Task: estimate the r²SCAN+rVV10 shifted to the HSE06 gap result for TaRhS4 (#31).
Answer: index of refraction for a-polarized light (589 nm) 3.18, refractive index along the b axis at 589 nm 4.05 and refractive index n in the crystallographic c direction at λ = 589 nm 3.23

Task: estimate the r²SCAN shifted to the HSE06 gap result for Cs2PtHgH6 (P-3m1).
Answer: index of refraction at 589 nm for light polarized perpendicular to the c-axis 1.78 and refractive index n in the crystallographic c direction at λ = 589 nm 1.83